formula; space group; theory; average Al-site bond length (4 nearest neighbors) [Å]
Al₃PAsSb; Cm, no. 8; PBE; 2.523
InAlAsSb; Pm, no. 6; r²SCAN; 2.590
ZnAl₆SiN₈; Pm, no. 6; PBEsol; 1.893
Al₆Se₅S; Cm, no. 8; PBE+D3(BJ); 2.465
Al₃As₂Sb; Cm, no. 8; r²SCAN; 2.533